NiSi2 on Si, type B, 1/3 B in plane 0, doped to 2.5 × 10²⁰ cm⁻³
functional: PBE
electron barrier Φe: 0.598 eV
W_sep: 2.41 J/m²
EF depth into the slab bands: 0.024 eV
base-10 logarithm of the contact resistivity to p-type material: -9.12 Ω cm²

aluminum on (110)-oriented silicon capped with 3 atomic layers of GaP
functional: r2SCAN
electron barrier Φe: 0.833 eV

silver on a film of 2 MgS atomic layers on (110)-oriented GaP
functional: LDA
electron barrier Φe: 1.95 eV
midgap state density (log10): 13.05 per eV and cm²
W_sep: 1.46 J/m²
index of interface behavior S: 0.26

silver on a film of 2 MgS atomic layers on (110)-oriented InP
functional: r2SCAN
electron barrier Φe: 0.644 eV

titanium on (110)-oriented germanium capped with 3 atomic layers of BeTe
functional: LDA
electron barrier Φe: 0.932 eV
W_sep: 1.16 J/m²
index of interface behavior S: 0.20

Y3Si5 on Si, 1/3 Ga in plane 1, doped to 2 × 10²⁰ cm⁻³
functional: PBE
electron barrier Φe: 0.334 eV
W_sep: 2.75 J/m²
EF depth into the slab bands: 0.00 eV
base-10 logarithm of the contact resistivity to p-type material: -8.71 Ω cm²

platinum on a film of 2 MgS atomic layers on (110)-oriented GaP
functional: r2SCAN
electron barrier Φe: 1.87 eV

CoSi2–Si junction (type B, doping density N = 2 × 10²⁰ cm⁻³)
functional: PBE
electron barrier Φe: 0.385 eV
W_sep: 2.79 J/m²
EF depth into the slab bands: 0.00 eV
base-10 logarithm of the contact resistivity to n-type material: -8.75 Ω cm²
base-10 logarithm of the contact resistivity to p-type material: -8.79 Ω cm²

calcium on a film of 3 MgS atomic layers on (110)-oriented InP
functional: LDA
electron barrier Φe: 0.138 eV
W_sep: 1.31 J/m²

Zn on P-passivated 2-atomic-layer ZnS on GaP(110)
functional: r2SCAN
electron barrier Φe: 1.71 eV

Pt on 3-plane BeTe on GaP(110)
functional: PBE
electron barrier Φe: 1.96 eV
midgap state density (log10): 13.21 per eV and cm²
W_sep: 0.199 J/m²
index of interface behavior S: 0.33

Ir–Si–GaP(110) junction with 1 atomic planes of Si
functional: PBE
electron barrier Φe: 1.39 eV
midgap state density (log10): 13.77 per eV and cm²
W_sep: 2.74 J/m²

Ca on 2-plane AlP on Si(110)
functional: LDA
electron barrier Φe: 0.806 eV
midgap state density (log10): 13.79 per eV and cm²
W_sep: 2.44 J/m²

aluminum on (110)-oriented silicon capped with 3 atomic layers of AlP
functional: r2SCAN
electron barrier Φe: 1.05 eV

GaP(110) surface with an overlayer of rhodium
functional: LDA
electron barrier Φe: 1.70 eV
midgap state density (log10): 14.55 per eV and cm²
W_sep: 5.91 J/m²

Pd on 2-plane AlP on GaP(110)
functional: r2SCAN
electron barrier Φe: 1.71 eV

calcium on (110)-oriented silicon capped with 3 atomic layers of ZnS
functional: r2SCAN
electron barrier Φe: 0.340 eV

gold on a film of 3 ZnS atomic layers on (110)-oriented GaP
functional: PBE
electron barrier Φe: 1.76 eV
W_sep: 0.899 J/m²
index of interface behavior S: 0.20

iridium on a film of 3 ZnS atomic layers on (110)-oriented GaP
functional: PBE
electron barrier Φe: 1.40 eV
midgap state density (log10): 12.40 per eV and cm²
W_sep: 1.00 J/m²

rhodium on a film of 1 AlP atomic layers on (110)-oriented GaP
functional: PBE
electron barrier Φe: 1.61 eV
midgap state density (log10): 13.91 per eV and cm²
W_sep: 1.79 J/m²
index of interface behavior S: 0.11

Au contact to GaAs(110) through H-capped 2-atomic-layer Si
functional: r2SCAN
electron barrier Φe: 0.771 eV

titanium on the (110) surface of silicon
functional: LDA
electron barrier Φe: 0.776 eV
W_sep: 6.45 J/m²
index of interface behavior S: 0.097
lab value: Ti on Si: Schottky barrier for electrons = 0.52 eV (n-type, unreacted Ti contact)

Ca on 2-plane ZnSe on Si(110)
functional: LDA
electron barrier Φe: 0.799 eV
midgap state density (log10): 13.54 per eV and cm²
W_sep: 1.05 J/m²

rhodium on (110)-oriented silicon capped with 1 atomic layers of BeSe
functional: PBE
electron barrier Φe: 1.12 eV
W_sep: 1.50 J/m²
index of interface behavior S: 0.25